{"compound": "V3InN", "space_group": "Pm-3m", "method": "PET-OMAD-S (machine-learned potential)", "remark": "without LO-TO splitting", "highest Γ-point phonon frequency [1/cm]": 655}
{"compound": "Al₄GaFe₇", "space_group": "P3̄m1", "method": "MACE-MPA-0 (machine-learned potential)", "remark": "without LO-TO splitting", "highest Γ-point phonon frequency [1/cm]": 327}
{"compound": "Sn₄CuInNi₂", "space_group": "P3̄m1", "method": "SevenNet-l3i5 (machine-learned potential)", "remark": "without LO-TO splitting", "highest Γ-point phonon frequency [1/cm]": 209}
{"compound": "Ir5Ni2Si2Ge2", "space_group": "P3m1", "method": "PET-OMat-S (machine-learned potential)", "remark": "without LO-TO splitting", "highest Γ-point phonon frequency [1/cm]": 363}